Formula	Case	Method	Remark	Result
an N vacancy with added Cl near the interface of Si3N4 on Si(001)	0.1 Å into the Si from interface 1	HSE06	one site in one model; not checked against measurements	binding energy with respect to atomic Cl (positive = exothermic binding), q = +1 → +1 3.36 eV; binding energy with respect to atomic Cl (positive = exothermic binding), q = -1 → -1 2.43 eV; energy required to remove Cl as a free atom with E_F at the top of the Si valence band 3.60 eV
SiO₂/Si₀.₇₅Ge₀.₂₅(110) strained to Si	Si dangling bond (backed by three Si, a centre of the Pb family) with added Cl near the interface, 1.0 Å into the Si0.75Ge0.25 from interface 1	HISS	one site in one model; the site was built around H, so may be tight; a lower structure may be missing; not checked against measurements	binding energy with respect to atomic Cl (positive = exothermic binding), q = 0 → 0 3.78 eV; E_bind(Cl) (relative to the isolated atom, ε_F at the VBM of Si₀.₇₅Ge₀.₂₅, positive if exothermic) 3.78 eV; binding energy relative to an isolated Cl atom with the Fermi level at midgap of Si₀.₇₅Ge₀.₂₅ (positive = bound) 3.78 eV; energy gain on capture of a neutral Cl atom from vacuum (Fermi level at the Si₀.₇₅Ge₀.₂₅ conduction-band minimum, positive if exothermic) 3.59 eV
an O vacancy with added Cl near the interface of Al2O3 on Al0.25Ga0.75N(0001)	0.8 Å into the amorphous Al2O3 from interface 1, the Ga face, (0001), of Al0.25Ga0.75N against Al2O3	r2SCAN	one site in one model; not checked against measurements	binding energy with respect to atomic Cl (positive = exothermic binding), q = +1 → +1 2.99 eV; energy gain on capture of a neutral Cl atom from vacuum (Fermi level at the Al₀.₂₅Ga₀.₇₅N conduction-band minimum, positive if exothermic) 1.84 eV